Compound & System & Method & Remark & Result \\
\hline
aqueous acid–base equilibrium [B(C2O4)(OH)(H2O)] ⇌ H⁺ + [B(C2O4)(OH)2]⁻ & ligand, in any protonation state: oxalate & ωB97M-V/SMD//B3LYP-D4 with 12 explicit outer waters plus a DLPNO-CCSD(T) correction found without them & the same calculation in ωB97M-V/SMD missed its lab check; the method's mean absolute error on like measurements is 1.9 log units; a species often fell apart among outer waters & acidity constant pK_a at 25 °C 1.0 \\
aqueous acid–base equilibrium [WO2(C2H3O2)(OH)(H2O)2] ⇌ H⁺ + [WO2(C2H3O2)(OH)2(H2O)]⁻ & ligand, in any protonation state: acetate & ωB97M-V/SMD//B3LYP-D4 with 12 explicit outer waters plus a DLPNO-CCSD(T) correction found without them & the same calculation in ωB97M-V/SMD missed its lab check; the method's mean absolute error on like measurements is 1.9 log units & acidity constant pK_a at 25 °C 4.9 \\
loss of H⁺ from [TeO(C2H4NO2)(OH)4]⁻ to give [TeO2(C2H4NO2)(OH)3]²⁻ in aqueous solution & ligand, in any protonation state: glycinate & PBE0-D3(BJ)/SMD//B3LYP-D4 with no outer waters and a literature proton hydration energy & the same calculation in ωB97M-V/SMD missed its lab check; the method's mean absolute error on like measurements is 4.1 log units & acidity constant pK_a at 25 °C 14.4 \\
aqueous acid–base equilibrium [Ca(C4H4O6)(H2O)5] ⇌ H⁺ + [Ca(C4H4O6)(OH)(H2O)4]⁻ & ligand, in any protonation state: L-tartrate & ωB97M-V/C-PCM//B3LYP-D4 with no outer waters and a literature proton hydration energy & the same calculation in ωB97M-V/SMD missed its lab check & acidity constant pK_a at 25 °C 14.8 \\
the aqueous equilibrium [Ti(C6H4O2)2(H2O)2] ⇌ [Ti(C6H4O2)2(OH)(H2O)]⁻ + H⁺ & ligand, in any protonation state: catecholate & PBE0-D3(BJ)/SMD//B3LYP-D4 with 12 explicit outer waters & the same calculation in ωB97M-V/SMD missed its lab check; the method's mean absolute error on like measurements is 2.2 log units & acidity constant pK_a at 25 °C 1.2 \\
the aqueous equilibrium [Ag(C2O4)(H2O)2]⁻ ⇌ [Ag(C2O4)(OH)]²⁻ + H2O + H⁺ & ligand, in any protonation state: oxalate & ωB97M-V/SMD//B3LYP-D4 with 12 explicit outer waters plus a DLPNO-CCSD(T) correction found without them & the same calculation in ωB97M-V/SMD missed its lab check; the method's mean absolute error on like measurements is 1.9 log units & acidity constant pK_a at 25 °C 9.4 \\
[Pd(CH3N5)(OH)(H2O)2]⁺(aq) = [Pd(CH2N5)(OH)(H2O)2](aq) + H⁺(aq) & ligand, in any protonation state: 5-aminotetrazolate & ωB97M-V/SMD//B3LYP-D4 with 12 explicit outer waters & this method missed its lab check; the method's mean absolute error on like measurements is 1.6 log units & acidity constant pK_a at 25 °C 5.0; Δ_rG⦵(25 °C) 28.7 kJ/mol \\
[Ca(C6H5O2)(H2O)5]⁺ + H2O ⇌ [Ca(C6H4O2)(H2O)6] + H⁺ (aq) & ligand, in any protonation state: catecholate & PBE0-D3(BJ)/SMD//B3LYP-D4 with no outer waters and a literature proton hydration energy & the same calculation in ωB97M-V/SMD missed its lab check; the method's mean absolute error on like measurements is 4.1 log units & acidity constant pK_a at 25 °C 13.8 \\
dissociation of aqueous [Co(C2H3N3)2(H2O)4]²⁺ into [Co(C2H2N3)(C2H3N3)(H2O)4]⁺ and H⁺ & ligand, in any protonation state: 1,2,4-triazole & ωB97M-V/C-PCM//B3LYP-D4 with no outer waters and a literature proton hydration energy & the same calculation in ωB97M-V/SMD missed its lab check & acidity constant pK_a at 25 °C 3.6 \\
the aqueous equilibrium [In(CH2N5)(CH3N5)(OH)(H2O)3]⁺ ⇌ [In(CH2N5)2(OH)(H2O)3] + H⁺ & ligand, in any protonation state: 5-aminotetrazolate & ωB97M-V/C-PCM//B3LYP-D4 with no outer waters and a literature proton hydration energy & the same calculation in ωB97M-V/SMD missed its lab check & acidity constant pK_a at 25 °C 2.4 \\
the aqueous equilibrium [As(H3SiO4)(OH)2] ⇌ [As(H2SiO4)(OH)2]⁻ + H⁺ & ligand, in any protonation state: silicate & ωB97M-V/SMD//B3LYP-D4 with no outer waters and a literature proton hydration energy & this method missed its lab check; the method's mean absolute error on like measurements is 4.1 log units & acidity constant pK_a at 25 °C 10.6; Δ_rG⦵(25 °C) 60.5 kJ/mol \\
the aqueous equilibrium [Sn(C5H7O2)(H2O)2]⁺ ⇌ [Sn(C5H7O2)(OH)(H2O)] + H⁺ & ligand, in any protonation state: acetylacetonate & r²SCAN-D4/SMD//B3LYP-D4 with no outer waters and a literature proton hydration energy & the same calculation in ωB97M-V/SMD missed its lab check; the method's mean absolute error on like measurements is 4.0 log units & acidity constant pK_a at 25 °C 4.3 \\
acid dissociation [Hg(C3H3O4)(OH)(H2O)2] ⇌ [Hg(C3H2O4)(OH)(H2O)]⁻ + H2O + H⁺ in aqueous solution & ligand, in any protonation state: malonate & ωB97M-V/C-PCM//B3LYP-D4 with no outer waters and a literature proton hydration energy & the same calculation in ωB97M-V/SMD missed its lab check & acidity constant pK_a at 25 °C 3.9 \\
aqueous dissociation ([TiO(C4H6O6)(H2O)4]^2+ = [Ti(C4H5O6)(OH)2(H2O)2]^+ + H2O + H^+) & ligand, in any protonation state: L-tartrate & ωB97M-V/SMD//B3LYP-D4 with no outer waters and a literature proton hydration energy & this method missed its lab check; the method's mean absolute error on like measurements is 4.1 log units & acidity constant pK_a at 25 °C -8.0; Δ_rG⦵(25 °C) -45.8 kJ/mol \\
dissociation of aqueous [Fe(C2H8N2)(H2O)4]²⁺ into [Fe(C2H8N2)(OH)(H2O)3]⁺ and H⁺ & ligand, in any protonation state: ethylenediamine & r²SCAN-D4/SMD//B3LYP-D4 with no outer waters and a literature proton hydration energy & the same calculation in ωB97M-V/SMD missed its lab check; the method's mean absolute error on like measurements is 4.0 log units & acidity constant pK_a at 25 °C 9.3 \\
the aqueous equilibrium [TaO(H3SiO4)(OH)3(H2O)]⁻ ⇌ [TaO(H2SiO4)(OH)3(H2O)]²⁻ + H⁺ & ligand, in any protonation state: silicate & r²SCAN-D4/SMD//B3LYP-D4 with 12 explicit outer waters & the same calculation in ωB97M-V/SMD missed its lab check; the method's mean absolute error on like measurements is 2.6 log units & acidity constant pK_a at 25 °C 7.3 \\
acid dissociation [Pb(SO4)(H2O)3] ⇌ [Pb(SO4)(OH)(H2O)]⁻ + H2O + H⁺ in aqueous solution & ligand, in any protonation state: sulfate & DLPNO-CCSD(T)/CBS//B3LYP-D4 plus ωB97M-V/SMD solvation with no outer waters and a literature proton hydration energy & the same calculation in ωB97M-V/SMD missed its lab check; the method's mean absolute error on like measurements is 4.4 log units & acidity constant pK_a at 25 °C 7.9 \\
the aqueous equilibrium [Ce(C2O4)2(H2O)4]⁻ ⇌ [Ce(C2O4)2(OH)(H2O)2]²⁻ + H2O + H⁺ & ligand, in any protonation state: oxalate & PBE0-D3(BJ)/SMD//B3LYP-D4 with no outer waters and a literature proton hydration energy & the same calculation in ωB97M-V/SMD missed its lab check; the method's mean absolute error on like measurements is 4.1 log units & acidity constant pK_a at 25 °C 13.7 \\
aqueous acid–base equilibrium [Pb(C4H4O6)(H2O)] ⇌ H⁺ + [Pb(C4H3O6)(H2O)]⁻ & ligand, in any protonation state: L-tartrate & ωB97M-V/SMD//B3LYP-D4 with no outer waters and a literature proton hydration energy & this method missed its lab check; the method's mean absolute error on like measurements is 4.1 log units & acidity constant pK_a at 25 °C 7.3; Δ_rG⦵(25 °C) 41.5 kJ/mol \\
acid-base equilibrium Pb(C4H5O6)(H2O)4⁺ = Pb(C4H4O6)(H2O)⁰ + 3 H2O + H⁺ in aqueous medium & ligand, in any protonation state: L-tartrate & LC-ωPBE-D3(BJ)/SMD//B3LYP-D4 with no outer waters and a literature proton hydration energy & the same calculation in ωB97M-V/SMD missed its lab check; the method's mean absolute error on like measurements is 4.1 log units & acidity constant pK_a at 25 °C -2.5 \\
[Au(C2H9N2)(OH)]⁺(aq) = [Au(C2H8N2)(OH)](aq) + H⁺(aq) & ligand, in any protonation state: ethylenediamine & ωB97M-V/SMD//B3LYP-D4 with 12 explicit outer waters & this method missed its lab check; the method's mean absolute error on like measurements is 1.6 log units & acidity constant pK_a at 25 °C 9.7; Δ_rG⦵(25 °C) 55.5 kJ/mol \\
[Cr(C2O4)(H2O)4]⁺(aq) = [Cr(C2O4)(OH)(H2O)3](aq) + H⁺(aq) & ligand, in any protonation state: oxalate & LC-ωPBE-D3(BJ)/SMD//B3LYP-D4 with no outer waters and a literature proton hydration energy & the same calculation in ωB97M-V/SMD missed its lab check; the method's mean absolute error on like measurements is 4.1 log units & acidity constant pK_a at 25 °C 1.9 \\
the aqueous equilibrium [Au(C3H3O4)(OH)(H2O)2]⁺ ⇌ [Au(C3H2O4)(OH)(H2O)] + H2O + H⁺ & ligand, in any protonation state: malonate & ωB97M-V/SMD//B3LYP-D4 with no outer waters and a literature proton hydration energy & this method missed its lab check; the method's mean absolute error on like measurements is 4.1 log units & acidity constant pK_a at 25 °C -8.1; Δ_rG⦵(25 °C) -46.1 kJ/mol \\
dissociation of aqueous [Co(HSO4)(H2O)5]²⁺ into [Co(SO4)(H2O)5]⁺ and H⁺ & ligand, in any protonation state: sulfate & ωB97M-V/SMD//B3LYP-D4 with no outer waters and a literature proton hydration energy & this method missed its lab check; the method's mean absolute error on like measurements is 4.1 log units & acidity constant pK_a at 25 °C -11.6; Δ_rG⦵(25 °C) -66.0 kJ/mol \\
[ScF2(H2O)4]⁺(aq) = [ScF2(OH)(H2O)3](aq) + H⁺(aq) & - & ωB97M-V/SMD//B3LYP-D4 with no outer waters and a literature proton hydration energy & this method missed its lab check; the method's mean absolute error on like measurements is 4.1 log units & acidity constant pK_a at 25 °C 4.4; Δ_rG⦵(25 °C) 25.1 kJ/mol \\
the aqueous equilibrium [Pb(C2O4)(H2O)3] ⇌ [Pb(C2O4)(OH)(H2O)2]⁻ + H⁺ & ligand, in any protonation state: oxalate & ωB97M-V/SMD//B3LYP-D4 with 12 explicit outer waters & this method missed its lab check; the method's mean absolute error on like measurements is 1.6 log units & acidity constant pK_a at 25 °C 8.0; Δ_rG⦵(25 °C) 45.9 kJ/mol \\
dissociation of aqueous [Au(NO3)(H2O)3]²⁺ into [Au(NO3)(OH)(H2O)2]⁺ and H⁺ & ligand, in any protonation state: nitrate & PBE0-D3(BJ)/SMD//B3LYP-D4 with 12 explicit outer waters & the same calculation in ωB97M-V/SMD missed its lab check; the method's mean absolute error on like measurements is 2.2 log units & acidity constant pK_a at 25 °C -2.5 \\
[Co(SO4)(H2O)5]⁺(aq) = [Co(SO4)(OH)(H2O)4](aq) + H⁺(aq) & ligand, in any protonation state: sulfate & ωB97M-V/SMD//B3LYP-D4 with 12 explicit outer waters & this method missed its lab check; the method's mean absolute error on like measurements is 1.6 log units & acidity constant pK_a at 25 °C 5.4; Δ_rG⦵(25 °C) 30.8 kJ/mol \\
[Cd(CH2N5)(H2O)5]⁺(aq) = [Cd(CH2N5)(OH)(H2O)4](aq) + H⁺(aq) & ligand, in any protonation state: 5-aminotetrazolate & r²SCAN-D4/SMD//B3LYP-D4 with no outer waters and a literature proton hydration energy & the same calculation in ωB97M-V/SMD missed its lab check; the method's mean absolute error on like measurements is 4.0 log units & acidity constant pK_a at 25 °C 9.7 \\
the aqueous equilibrium [Rh(NH3)(H2O)5]³⁺ ⇌ [Rh(NH3)(OH)(H2O)4]²⁺ + H⁺ & - & LC-ωPBE-D3(BJ)/SMD//B3LYP-D4 with no outer waters and a literature proton hydration energy & the same calculation in ωB97M-V/SMD missed its lab check; the method's mean absolute error on like measurements is 4.1 log units & acidity constant pK_a at 25 °C -1.9 \\
aqueous acid–base equilibrium [Cd(C2H6O7P2)(H2O)4] ⇌ H⁺ + [Cd(C2H5O7P2)(H2O)4]⁻ & ligand, in any protonation state: 1-hydroxyethane-1,1-diphosphonate & LC-ωPBE-D3(BJ)/SMD//B3LYP-D4 with no outer waters and a literature proton hydration energy & the same calculation in ωB97M-V/SMD missed its lab check; the method's mean absolute error on like measurements is 4.1 log units & acidity constant pK_a at 25 °C 7.9 \\
the aqueous equilibrium [Ru(NO3)2(H2O)4]⁺ ⇌ [Ru(NO3)2(OH)(H2O)3] + H⁺ & ligand, in any protonation state: nitrate & r²SCAN-D4/SMD//B3LYP-D4 with no outer waters and a literature proton hydration energy & the same calculation in ωB97M-V/SMD missed its lab check; the method's mean absolute error on like measurements is 4.0 log units & acidity constant pK_a at 25 °C -2.4 \\